gas-phase negative ion formation via e⁻ + SiCl$_{2}$(NH$_{2}$)$_{2}$ → SiCl(NH$_{2}$)$_{2}$⁻ + Cl by PBE0-D3(BJ)//ωB97X-D3(BJ) (remark: not checked against measurements) => reaction threshold energy from thermochemistry at 0 K 3.41 eV
gas-phase electron-impact dissociative ionization W(CO)$_{2}$(NO) + e⁻ → CO⁺ + W(CO)(NO) + 2e⁻ by PBE0-D3(BJ)//ωB97X-D3(BJ) (remark: not checked against measurements) => reaction threshold energy from thermochemistry at 0 K 16.16 eV
dissociative electron capture by gaseous AsClBr2 to give AsBr2 + Cl⁻ by PBE0-D3(BJ)//ωB97X-D3(BJ) (remark: not checked against measurements) => reaction threshold energy from thermochemistry at 0 K -0.42 eV
electron-attachment-induced cleavage of vapor-phase XeF$_{3}$ into neutral XeF$_{2}$ and the atomic fluorine anion by B2GP-PLYP-D3(BJ)//ωB97X-D3(BJ) (remark: not checked against measurements) => reaction threshold energy from thermochemistry at 0 K -3.37 eV
the gas-phase dissociative ionization e⁻ + RuI(CO)4 → RuI(CO)3 + CO⁺ + 2 e⁻ by r2SCAN-D4//ωB97X-D3(BJ) (remark: not checked against measurements) => reaction threshold energy from thermochemistry at 0 K 15.22 eV
gas-phase ion-pair formation e⁻ + SiMe2(NH2) → SiMe2⁺ + NH2⁻ + e⁻ by ωB97M-V//ωB97X-D3(BJ) (remark: not checked against measurements) => reaction threshold energy from thermochemistry at 0 K 10.40 eV
gas-phase electron-impact dissociative ionization Ru(OAc)$_{3}$ + e⁻ → OAc⁺ (rearranged) + Ru(OAc)$_{2}$ + 2e⁻ by r2SCAN-D4//ωB97X-D3(BJ) (remark: not checked against measurements) => reaction threshold energy from thermochemistry at 0 K 11.30 eV
gas-phase electron-impact dissociative ionization PH$_{2}$ + e⁻ → H⁺ + PH + 2e⁻ by PBE0-D3(BJ)//ωB97X-D3(BJ) (remark: not checked against measurements) => reaction threshold energy from thermochemistry at 0 K 16.83 eV